First-principles data

* LaSe2 (C2/m): DFT (PBEsol) lowest optical phonon at the zone centre (negative if imaginary) 55.05 cm⁻¹, mean electronic relative permittivity 9.861, long-wavelength refractive index (mean over directions) 3.140